Calculated properties

alpha-aluminum oxide (space group R$\bar{3}$c), Ir replacing Al (Ir$_{Al}$), charge -3, spin 1/2, about C1 symmetry, nucleus: Al with 6 O at 1.84 to 1.97 Å, 4.44 Å from the atom with the most spin / r2SCAN on HSE06 geometries (remark: this charge is never the stable one) / ²⁷Al quadrupolar coupling constant -2.14 MHz / Voronoi spin population of the atom 0.007 electrons
gaseous SbPhCl2, name: dichloro(phenyl)antimony / G0W0@ωB97X-D3(BJ)//ωB97X-D3(BJ) (remark: not checked against measurements) / ionisation energy of occupied level 2, counted from the highest, degenerate levels grouped 9.7 eV / ionisation energy of occupied level 3, counted from the highest, degenerate levels grouped 11.3 eV / ionisation energy of occupied level 4, counted from the highest, degenerate levels grouped 11.6 eV / ionisation energy of occupied level 5, counted from the highest, degenerate levels grouped 12.2 eV / ionisation energy of occupied level 6, counted from the highest, degenerate levels grouped 12.6 eV / ionisation energy of occupied level 7, counted from the highest, degenerate levels grouped 12.6 eV
non-crystalline In–Ga–Zn oxide with [In]:[Ga]:[Zn] = 2:1:1, O atom (neighbours Ga at 1.86 Å (which has 4 O), Ga at 1.90 Å (3 O), Zn at 1.99 Å (4 O); 3.15 Å from the defect) at an O vacancy with one H 2.6 Å away (charge -1; as H on metal; the missing O was bonded to 1 In, 1 Ga and 2 Zn; the metals nearest to the vacant site are Ga at 1.6 Å, In at 1.7 Å, Zn at 2.2 Å, Zn at 2.3 Å and Zn at 3.6 Å) / r2SCAN ΔSCF (remark: not checked against measurements; a learned potential made the glass; metals trap two of the electrons, and in HSE06 such forms are almost never as stable as charge +1; without the cell's charged background, about 0.2 eV higher per unit of positive charge) / XPS chemical shift ΔE$_b$ of the O 1s level relative to its mean in the defect-free film 0.26 eV
Ta at the Σ3 (111)[1-10] symmetric tilt grain boundary in bcc W, substituting on the most compressed W site, one solute atom per 0.70 nm² / r2SCAN (remark: this method missed its lab check) / segregation energy relative to a substitutional site in bulk W (negative = favorable segregation) 0.57 eV
non-crystalline In–Ga–Zn oxide with [In]:[Ga]:[Zn] = 10:1:1, O atom (neighbours In at 2.08 Å (which has 3 O), In at 2.12 Å (5 O), In at 2.26 Å (5 O), In at 2.52 Å (6 O); 2.87 Å from the defect) at an O vacancy (charge 0; the missing O was bonded to 4 In; nearest metals In at 1.4 Å, In at 2.1 Å, In at 2.2 Å, In at 2.5 Å and In at 3.8 Å), broadening of 1 eV, energy axis shifted so the ZnO peak matches experiment / r2SCAN with a full core hole (remark: such values missed their lab check; a learned potential made the glass; it may ionize in a larger cell) / O K-edge absorption onset at a cross section of 0.25 Mb 531.23 eV / O K-edge XAS intensity-weighted average energy (IWAE, 528–548 eV) 537.98 eV / O K-edge XAS peak position (1st of 4 peaks) 532.9 eV / energy position of oxygen K-edge XANES peak 2 of 4 535.8 eV / energy of the 3rd of 4 absorption maxima at the oxygen K edge 538.8 eV / 4th peak energy in O K-XANES (of 4 peaks) 543.6 eV
a-MgSiO$_3$, one Ne atom / rev-vdW-DF2 on r2SCAN+rVV10 geometries (remark: not checked against measurements; a learned potential made the glass; in some cells counted from a lower form of the glass) / E$_{sol}$ (most stable site, vs. free gas, < 0 if bound, median of 5 cells) 0.07 eV
monoclinic zirconium dioxide (space group P2$_1$/c), Tc replacing Zr (Tc$_{Zr}$), total spin moment of 1 μB in the -2 charge state and 2 μB in the -3 charge state / HSE06 (remark: the spin is unsure; one charge is never the lowest (negative U)) / (2-/3-) defect level above the top of the valence band 4.99 eV / (2-/3-) defect level below the bottom of the conduction band 0.30 eV
step 1,3-cyclohexadiene* → cyclo[CH$_2$CHCHCHCHCH]* + H* on Mo(110) bearing a precoverage of 5.3 I atoms per nm², 1.12 nm² cell, chd: 1,3-cyclohexadiene / optB88-vdW//rev-vdW-DF2 (remark: the same calculation in rev-vdW-DF2 missed its lab check on clean surfaces' barriers; the layer rearranges into a higher form than its reference, and a lower one may exist) / transition-state energy relative to the adsorbed reactant 0.17 eV / ΔE$_{TS}$ relative to the clean surface (gas-phase reference for both) 2.16 eV
wurtzite ZnO (space group P63mc), Pd on Zn's site, charge +1, 3 unpaired electrons, no free-carrier scattering, averaged over directions / r2SCAN + T-matrix and Boltzmann transport (remark: this method missed its lab check on dopants that give free carriers; the defect's scattering is probably a little low; leaves out scattering by the defect's spin or reorientation) / κ$_L$ at room temperature with 1 × 10¹⁷ defects/cm³ 48.0 W/(m K) / κ$_{lat}$(300 K) at a defect concentration of 1×10¹⁸ cm⁻³ 47.6 W/(m K) / lattice thermal conductivity κ$_l$ (300 K, 1e19 defects/cm³) 44.4 W/(m K) / lattice thermal conductivity at room temperature for a defect concentration of 1 × 10²⁰ cm⁻³ 32.1 W/(m K) / lattice thermal conductivity at room temperature for a defect concentration of 1 × 10²¹ cm⁻³ 14.7 W/(m K)
Si-rich hydrogenated amorphous silicon nitride (a-SiN:H, 13 at.% H, Si$_{52}$N$_{56}$H$_{16}$ supercell), reaction Si-H + HBr → Si-Br + H2 of one molecule with one Si-H bond, at one 1.48 Å bond picked as typical, with the attacked Si bonded to 1 H, 2 N and 1 Si, and the leaving H to 1 Si, in the product / r2SCAN+rVV10 (remark: the glass is a bond-switching model) / d(Si–Br) between the attacked atom and the Br from the molecule 2.22 Å
α-cristobalite SiO$_2$(101) surface with 4.9 single silanol groups per nm², band of the symmetric Ga-C stretch of CH3 bonded to Ga (mixed with the Ga-O stretch of O bonded to Ga and Si; motion of the slab's own bonds; 2 modes per cell) at the reacting site after the step O-SiMe3* + GaMe3 → O-GaMe2* + SiMe4 (earlier: SiMe3(NMe2) binds at O-H and loses NMe2 as HNMe2), 1.6 nm² supercell / rev-vdW-DF2 (remark: not checked against measurements; the product may have lower forms; less sure, as it couples to atoms that were held) / infrared band strength per cell for out-of-plane polarisation 11 km/mol
C$_2$H$_5$ on the DMBD-covered Ru(0001) surface (1.3 DMBD nm⁻²), 1.59 nm² cell, dmbd: 2,3-dimethylbutadiene / rev-vdW-DF2 / net QTAIM charge on the adsorbate -0.31 e / ΔΦ$_{ads}$ -0.18 eV / largest harmonic frequency of the adsorbed species 3006 cm⁻¹